Computed values

GaAs (gallium arsenide), Te_As–V_Ga center, charge 0, spin 1, about C3v symmetry, nucleus: As with 3 Ga at 2.44 to 2.46 Å, with the most spin, mean of 3 alike / hybrid DFT (HSE06) (remark: the ground state is unsure; probably depends on the cell's size; the isotropic part lacks core polarization; in a test radical the isotropic part was over 25% off the all-electron value) / isotropic ⁷⁵As hyperfine coupling a: 183 MHz / axial ⁷⁵As hyperfine coupling b (A∥ = a + 2b): 59.4 MHz